Computed values

hybrid DFT (HSE06) predicts that C(O)–Lu(Hf) in m-hafnium oxide (charge 0, spin 1/2, on the O site with 3 Hf at a mean 2.08 Å, about C1 symmetry, nucleus: Lu with 6 O at 2.15 to 2.33 Å, part of the defect, 2.86 Å from the atom with the most spin) (remark: the isotropic part lacks core polarization) has a ¹⁷⁵Lu isotropic hyperfine coupling constant A_iso of -10.1 MHz and an anisotropic ¹⁷⁵Lu hyperfine constant b (A∥ = a + 2b) of -1.09 MHz.
hybrid DFT (HSE06) predicts that Al_Si in the vicinity of the Si₄O₅N₂/Si(001) interface (mixed N/O coordination (1 N, 3 O), 1.5 Å inside a-Si₄O₅N₂ from interface 2) (remark: one site in one model; shallow levels aren't counted) has a single stable charge state over the full range of EF in the Si gap of -1 e.
r2SCAN molecular dynamics gives one impact of a neutral 25 eV Ar atom on Ge(100)-(2×1), with one Cl on each dimer atom (incident along the normal, on a line that passes 0.71 Å from Ge 2.6 Å below the top and 1.29 Å from Ge 4.0 Å below the top, slab at 0 K, depths below the host's highest atom, negative above it) (remark: one trajectory, not a mean) a net potential-energy increase ΔEp after 270.4 fs of 13.11 eV and a net potential-energy increase ΔEp after 480.4 fs of 10.51 eV.
r2SCAN+rVV10 on rescaled r2SCAN geometries predicts that Arᵢ in Mo₃Al intermetallic [#223] (ground-state configuration, 3 Mo and 2 Al around Ar, gaseous Ar as reservoir) (remark: not checked against measurements) has a solution energy E_sol excluding zero-point energy of 12.59 eV and a solution energy including r2SCAN zero-point energy of 12.65 eV.
r2SCAN+rVV10 with HSE06 band edges predicts that Ptᵢ in stibnite antimony trisulfide [#62] (remark: a lower state may be missing; spin-orbit coupling matters here, and is left out; less sure for a partly filled d or f shell) has an E(4+/0) - E_VBM of 0.66 eV, an E_CBM - E(4+/0) of 1.16 eV, an E(0/2−) - E_VBM of 1.18 eV and an E_CBM - E(0/2−) of 0.65 eV.
r2SCAN on HSE06 geometries gives Al(Ti)–Mg(Ti) in rutile (titanium dioxide) (charge 0, spin 1/2, about C1 symmetry, nucleus: Mg with 6 O at 1.99 to 2.29 Å, part of the defect, 2.98 Å from the atom with the most spin) (remark: a lower, rearranged state exists; the isotropic part lacks core polarization) a ²⁵Mg isotropic hyperfine coupling constant of 0.16 MHz and a ²⁵Mg axial hyperfine parameter b (A∥ = a + 2b) of -0.41 MHz.
harmonic transition-state theory on r2SCAN+rVV10//rev-vdW-DF2 gives the reaction Ru(CH2CHCHCH2)(PhEt)* → Ru(CH2CHCHCH)(PhEt)* + H* on Ru(0001) precovered with 1.3 PhEt per nm² (1.59 nm² cell, PhEt: ethylbenzene) (remark: the same calculation in rev-vdW-DF2 missed its lab check on clean surfaces' barriers; an adsorbate's ring lies on the surface, and has nearly left its metal; may be too fast, as any rise to the separated fragments isn't counted) a log10(k1/s⁻¹), forward step, T = 200 °C of 11.5, a log10(k1/s⁻¹), forward step, T = 300 °C of 11.6 and a log10(k1/s⁻¹), forward step, T = 400 °C of 11.7.
optB86b-vdW on r2SCAN geometries predicts that Ag migration by the vacancy mechanism in PtAl2 [Fm-3m] (on Al's site, paired with a vacancy of Al) (remark: not checked against measurements) has a vacancy–solute binding energy, positive for attraction of 0.02 eV.
DD-PBE0 on HSE06 geometries predicts that P(Si)–Sc(Si) in 4H-silicon carbide (4H polytype, charge +1, spin 1/2, on the quasi-cubic site of Si and the quasi-cubic site of Si, about C1 symmetry, nucleus: P with 4 C at 1.75 to 1.83 Å, part of the defect, 5.14 Å from the atom with the most spin) (remark: the isotropic part lacks core polarization) has an isotropic component of the phosphorus-31 hyperfine tensor of 1.95 MHz and a ³¹P anisotropic hyperfine coupling constant b (A∥ = a + 2b) of 0.31 MHz.
DFT-PBEsol predicts that a single Re adatom on β-Si3N4(10-10) with 4.5 NH2 and 4.5 NH per nm² (unreacted with the surface) (remark: the same calculation in r2SCAN+rVV10 missed its lab check) has an adatom binding energy Eb, free-atom reference (positive = bound) of 0.67 eV.
ωB97X-D3(BJ) predicts that the gas-phase oxidative addition Rh(EtCp)(CO) + CH3CH2I → Rh(C2H5)(EtCp)I(CO) has an entropy change from separated reactants to the transition state on the singlet potential energy surface at 298 K and 1 bar of -184.4 J/(mol K) and a ZPE correction to the singlet barrier height measured from the isolated reactants of 1.3 kJ/mol.
DFT (r2SCAN) predicts that N on O's site next to a vacancy of O in cubic Sc2O3 [Ia-3] (in its lowest form at each charge) (remark: not checked against measurements) has a minimum principal component of the elastic dipole tensor, charge state +1, Fermi level at the valence band maximum (positive for expansion) of 0.0 eV, a middle principal elastic dipole moment at charge +1, Fermi level at VBM (sign convention: positive expands the crystal) of 6.0 eV and a most positive principal value of the elastic dipole tensor for charge state +1, Fermi level pinned at the VBM (positive for an expansive defect) of 6.9 eV.